DFT-r2SCAN run on CaTa7O9 (P4/mmm, tetragonal), on the lattice of BaTa7O9 finished: bulk modulus = 211 GPa